Computed values

With DFT (PBEsol), we obtain for Hf₂N in I4₁/amd, tetragonal (+2.4% [110] uniaxial strain) a volume per atom of 15.3 Å^3/atom.